When alpha-SnO [P4/nmm] (biaxially strained by +1.5% in the (001) plane) is calculated with rev-vdW-DF2, the energy relative to the unstrained cell is 3.702 meV/atom and the mean in-plane stress, positive in tension is 2.338 GPa. We ran rVV10 on HfC [P3m1] and found that its volume is 14.7 Å³ per atom. When MgCdGeSiO6 [R3] (biaxially strained by -3% in the (0001) plane) is calculated with DFT-PBEsol, the volume is 9.7 Å³ per atom. We ran PET-OMat-S (machine-learned potential) on Rb2AuInI6 [Fm-3m] and found that its energy of formation is -0.88 eV per atom. When ordered Cd0.5Zn0.5O [R3m] is calculated with DFT-HSE06, the computed band gap is 1.23 eV. When ordered Sc0.75Ga0.25N [P4/mmm] is calculated with PET-OMat-S (machine-learned potential), the elastic constant C44 is 146.3 GPa, the Poisson's ratio (Hill average) is 0.212, the longitudinal speed of sound in a polycrystal is 8.752 km/s, the transverse speed of sound in a polycrystal is 5.290 km/s and the elastic Debye temperature is 778.3 K. When Sr2SnFeO6 [Fm-3m] is calculated with DFT-PBEsol, the density of states within about 0.2 eV of the Fermi level is 0.447 states/eV per atom, the spin polarisation near the Fermi level is -61.05 % and the largest spin moment on one atom is 2.805 μB. We ran PET-OMAD-S (machine-learned potential) on ordered Mg0.5Zn0.5O [P-6m2] (remark: without LO-TO splitting) and found that its top optical phonon is 506 cm⁻¹.